Calculated properties

LDA run on Cd2GeSiBi4 (space group No. 82), under 3 GPa pressure finished: density of states within about 0.2 eV of the Fermi level = 0.049 states/eV per atom
PBEsol run on InGa2P3 (space group No. 119), (001) in-plane biaxial strain of +2.4%, no out-of-plane cell relaxation finished: energy relative to the unstrained cell = 12.44 meV/atom, mean in-plane stress, positive in tension = 3.747 GPa
HSE06 run on ordered K1.5Li1.5P (space group No. 166) finished: theoretical band gap = 1.9 eV
r2SCAN run on InGaAlSbP4 (space group Pm) finished: density of states within about 0.4 eV of the Fermi level = 0.123 states/eV per atom, highest zone-centre vibration of the computed cell = 409.5 cm⁻¹